Computed values

When Al4CoIrRh (space group Amm2) is calculated with SCAN (remark: doubtful: it includes the strain energy of another functional's geometry), the ΔH_mix relative to IrRh2Al4 (Cmmm) and IrCo2Al4 (Cmmm) is 3.376 meV atom⁻¹.